Calculated properties

r²SCAN molecular dynamics predicts that the recoil ejection of N from the surface of AlN(0001) with 0.75 ML OH and 0.25 ML H2O on top Al sites (one trajectory with 16.32 eV imparted along the outward normal to N lying 2.87 Å below the uppermost atom and held to the surface by 4 N-Al bonds, 1.00 nm² surface cell at 0 K) has a vertical rise Δz of N at 3.66 fs of 0.54 Å, a vertical rise Δz of N at 7.65 fs of 1.07 Å, a vertical rise Δz of N at 11.51 fs of 1.51 Å, a vertical rise Δz of N at 17.58 fs of 2.04 Å, a vertical rise Δz of N at 25.24 fs of 2.56 Å and a vertical rise Δz of N at 33.28 fs of 3.04 Å.
r²SCAN molecular dynamics predicts that the recoil ejection of N from the surface of clean Mo(100) + 10.1 N/nm² (outermost surface N, 5-fold coordinated to Mo, one run after a 7.976 eV kick straight out along the normal, lateral cell area 0.79 nm², 0 K) has a vertical rise Δz of N at 93.42 fs of 3.51 Å.